| Compound | Space group | Case | Method | Volume [Å³/atom] |
|---|---|---|---|---|
| B4P3N | Imm2 | under biaxial strain of +1% in the (010) plane | GFN1-xTB (tight binding) | 14.3 |
| ScAu2Zn | Fm-3m | - | hybrid DFT (HSE06) | 17.6 |